MoN4Ti3 (Pmmm, no. 47) | MACE-MPA-0 (machine-learned potential) | E_f -1.41 eV per atom
BaBr3Cs (Pnma, no. 62) | DFT-r2SCAN | calculated minimum direct band gap 5.023 eV
C5Mo2Si2Ti (R3m, no. 160) | PET-OMAD-S (machine-learned potential) | elastic stiffness coefficient c44 13.26 GPa | isotropic Poisson ratio (VRH) 0.403 | aggregate compressional wave velocity VP 7.224 km s⁻¹ | aggregate shear-wave velocity VS 2.908 km s⁻¹ | Debye temperature from elastic constants 432.0 K
Nb2Ru (P4/mmm, no. 123) | SevenNet-l3i5 (machine-learned potential) | E_f -0.18 eV per atom
AlInS4Zn (I-4, no. 82) | PET-OMAD-S (machine-learned potential) | E_f -0.83 eV per atom
Al2ZrO5 (Cmcm), -0.5% biaxial strain in the (001) plane | DFT-r2SCAN (remark: without LO-TO splitting) | highest Γ-point phonon frequency 861 cm^-1
Bi2STeCl2 (P3m1) | optPBE-vdW | lowest q = 0 optical phonon frequency ν_opt (minus sign if imaginary) 18.50 cm^-1
AgCaIS (R-3m, no. 166) | LDA+SOC (remark: doubtful: it includes the strain energy of another functional's geometry) | E_f -1.33 eV per atom
K2MgP2Sr (P-4m2, no. 115) | GW (G₀W₀@HSE06) | calculated E_gap 2.14 eV
ordered Zn0.25Cd0.75S0.25Te0.75 (P3m1, no. 156) | DFT-PBEsol | average volume per atom 30.3 Å3/atom
CaO2 (calcium peroxide) (Pna21, no. 33), (001)-plane biaxial strain: -2% | DFT-r2SCAN | energy difference ΔE with respect to the unstrained lattice 5.134 meV/atom | average of the two in-plane principal stresses (tension taken as positive) -3.344 GPa
Cu2ZnSiS2Te2 (C2), -1.5% biaxial strain in the (001) plane | DFT-r2SCAN | average volume per atom 21.5 Å3/atom